Calculated properties

| Formula | Case | Theory | Remark | Result |
|---|---|---|---|---|
| wet-etch step in which HF in water breaks the Ge-Se bond of the GeSe cluster model GeH2(OH)-SeGeH3 | extra explicit waters: 3, etchant: 1 M, mechanism: associative | ωB97M-V/SMD//B3LYP-D4 | this method missed its lab check; the change with temperature is unreliable | Gibbs free energy barrier at 80 °C (largest rise from the reactants or any preceding minimum) 75.9 kJ mol⁻¹; log10 of the pseudo-first-order Eyring rate constant per bond in s⁻¹ at 80 °C and 1 mol/L etchant 1.6 |
| Si(SiH3)(OH)2-H cluster (silicon model) with its Si-H bond oxidized by H2O2 and HF in aqueous solution | 3 extra explicit H2O, preassociated etchant at 1 mol/L, multistep oxidation | ωB97M-V/SMD//B3LYP-D4 | this method missed its lab check; the change with temperature is unreliable; probably too high, as this functional overestimates saddles with a long O-O bond | Gibbs free energy barrier at 80 °C (largest rise from the reactants or any preceding minimum) 126.7 kJ mol⁻¹; log10 k (Eyring, per bond, k in s⁻¹, 80 °C, 1 M preassociated etchant) -5.9 |
| aqueous Ge-Se scission with OH⁻ as the etching species (GeH2(OH)-SeGeH3 cluster for GeSe) | with 3 extra water molecules treated explicitly, 1 mol L⁻¹ etchant, direct pathway involving no adduct | ωB97M-V/SMD//B3LYP-D4 | this method missed its lab check; the change with temperature is unreliable | Gibbs free energy barrier at 80 °C (largest rise from the reactants or any preceding minimum) 52.6 kJ mol⁻¹; log10 of the pseudo-first-order Eyring rate constant per bond in s⁻¹ at 80 °C and 1 mol/L etchant 5.1 |
| aqueous scission of the silicon–oxygen bond in Si(OSiH3)(OH)F-OSiH3 (a molecular model for SiO2) by H3PO4 in the presence of H3O⁺ | 3 extra explicit H2O, [preassociated etchant] = 1 M, associative mechanism | ωB97M-V/SMD//B3LYP-D4 | this method missed its lab check; the change with temperature is unreliable | Gibbs free energy barrier at 80 °C (largest rise from the reactants or any preceding minimum) 82.4 kJ mol⁻¹; log10 k (Eyring, per bond, k in s⁻¹, 80 °C, 1 M preassociated etchant) 0.7; Gibbs free energy barrier at 160 °C (largest rise from the reactants or any preceding minimum) 101.6 kJ mol⁻¹; log10 k (Eyring, per bond, k in s⁻¹, 160 °C, 1 M preassociated etchant) 0.7 |
| HF2⁻-mediated Si–N bond breaking in the Si(NH2)2(OH)-NHSiH3 cluster model of silicon nitride in water | 1 M etchant, no further explicit water, associative path | ωB97M-V/SMD//B3LYP-D4 | this method missed its lab check; the change with temperature is unreliable; probably overstates the barrier, as another protonated group would leave first; with so few waters the barrier may be far off; ωB97M-V's Si-N barriers are far below those from measured etch rates | Gibbs free energy barrier at 80 °C (largest rise from the reactants or any preceding minimum) 70.1 kJ mol⁻¹; log10 of the pseudo-first-order Eyring rate constant per bond in s⁻¹ at 80 °C and 1 mol/L etchant 2.5 |
| joint attack of HF and H3O⁺ in water cleaving the Si-O bond in Si(OH)3-OSi(CH3)3, a cluster representing a silylated oxide or low-k film | 3 extra explicit H2O, [preassociated etchant] = 1 M, associative mechanism | ωB97M-V/SMD//B3LYP-D4 | this method missed its lab check; the change with temperature is unreliable | Gibbs free energy barrier at 80 °C (largest rise from the reactants or any preceding minimum) 77.5 kJ mol⁻¹; log10 k (Eyring, per bond, k in s⁻¹, 80 °C, 1 M preassociated etchant) 1.4 |
| the aqueous cleavage of the Si-F bond of Si(OH)3-F by acid hydrolysis with H3O⁺ | no further explicit waters, etchant at 1 mol/L, associative path | ωB97M-V/SMD//B3LYP-D4 | this method missed its lab check; the change with temperature is unreliable; with so few waters the barrier may be far off | Gibbs free energy barrier at 80 °C (largest rise from the reactants or any preceding minimum) 147.4 kJ mol⁻¹; log10 of the pseudo-first-order Eyring rate constant per bond in s⁻¹ at 80 °C and 1 mol/L etchant -8.9; Gibbs free energy barrier at 160 °C (largest rise from the reactants or any preceding minimum) 157.9 kJ mol⁻¹; log10 of the pseudo-first-order Eyring rate constant per bond in s⁻¹ at 160 °C and 1 mol/L etchant -6.1 |
| the aqueous cleavage of the Mo-O bond of MoO2(OH)-OMoO2OH (a cluster model of MoO3) by HF2⁻ | 4 further explicit waters, etchant at 1 mol/L, a path on which the metal first binds the new group | ωB97M-V/SMD//B3LYP-D4 | this method missed its lab check; the change with temperature is unreliable; the metal has fewer neighbors than in many solids, so may react far more easily than its film; the metal may hold too few waters; ωB97M-V's barriers on metals are below measured ones; forms with a further bridge, which can be much lower, were left out | Gibbs free energy barrier at 80 °C (largest rise from the reactants or any preceding minimum) 27.4 kJ mol⁻¹; log10 of the pseudo-first-order Eyring rate constant per bond in s⁻¹ at 80 °C and 1 mol/L etchant 8.8 |
| aqueous cleavage of the Si-C bond of Si(OH)3-C6H5 (a cluster model of a low-k film, as made or after a plasma) by F⁻ | extra explicit waters: 3, etchant: 1 M, mechanism: associative | ωB97M-V/SMD//B3LYP-D4 | this method missed its lab check; the change with temperature is unreliable | Gibbs free energy barrier at 80 °C (largest rise from the reactants or any preceding minimum) 147.7 kJ mol⁻¹; log10 of the pseudo-first-order Eyring rate constant per bond in s⁻¹ at 80 °C and 1 mol/L etchant -9.0 |
| aqueous Ta-O scission with H2PO4⁻ as the etching species (TaO(OH)2-OTaO(OH)2 cluster for Ta2O5) | explicit solvation by 3 further H2O, 1 mol dm⁻³ etchant, mechanism in which the metal first coordinates the new ligand | ωB97M-V/SMD//B3LYP-D4 | this method missed its lab check; the change with temperature is unreliable; the metal has fewer neighbors than in many solids, so may react far more easily than its film; the metal may hold too few waters; ωB97M-V's barriers on metals are below measured ones; forms with a further bridge, which can be much lower, were left out | ΔG‡(80 °C, largest rise from reactants or any earlier minimum, incl. off-path) 60.8 kJ mol⁻¹; log10 of the pseudo-first-order Eyring rate constant per bond in s⁻¹ at 80 °C and 1 mol/L etchant 3.9; ΔG‡(160 °C, largest rise from reactants or any earlier minimum, incl. off-path) 62.0 kJ mol⁻¹ |
| aqueous Ti-O scission with HF2⁻ as the etching species (Ti(OH)3-OTi(OH)3 cluster for TiO2) | explicit solvation by 4 further H2O, 1 mol dm⁻³ etchant, mechanism in which the metal first coordinates the new ligand | ωB97M-V/SMD//B3LYP-D4 | this method missed its lab check; the change with temperature is unreliable; the metal has fewer neighbors than in many solids, so may react far more easily than its film; the metal may hold too few waters; ωB97M-V's barriers on metals are below measured ones; forms with a further bridge, which can be much lower, were left out | Gibbs free energy barrier at 80 °C (largest rise from the reactants or any preceding minimum) 42.3 kJ mol⁻¹; log10 of the pseudo-first-order Eyring rate constant per bond in s⁻¹ at 80 °C and 1 mol/L etchant 6.6 |